| Formula | System | Method | Remark | ¹¹⁵In nuclear quadrupole coupling constant (C_Q) [MHz] |
|---|---|---|---|---|
| non-crystalline In-Zn oxide of metal composition In:Zn = 5:1 | In atom (bonded to 6 O; 3.81 Å from the defect) at an O vacancy holding one H (charge +1; as H on metal; the missing O was bonded to 2 In and 2 Zn; nearest metals Zn at 1.9 Å, In at 2.2 Å, In at 2.3 Å, Zn at 2.7 Å and In at 3.8 Å) | HSE06 on r²SCAN geometries | such values missed their lab check, which had only other elements; a learned potential made the glass; the sign means little, as η is near 1 | -194 |